[r2SCAN+rVV10] non-crystalline SiO₂ bearing 4.1 fluorine atoms per nm², etch step (*O)SiF3 + FNO(g) → *ONO + SiF4(g) (FNO breaking the last Si-O back bond; once the site has reacted with 2 HF), surface Si with pre-reaction bonds to F of 1.56, 1.57 and 1.57 Å and to O of 1.60 Å, of which the 1.60 Å one breaks, lateral cell area 1.45 nm² (remark: this method missed its lab check on barriers; a better way to the gas may need less; a lower path may exist; one patch of a glass that a learned potential made; one site of one small amorphous model; the surface is metastable, as it has a lower form): overall energy barrier (largest increase from any state to a subsequent one, including desorption) = 0.61 eV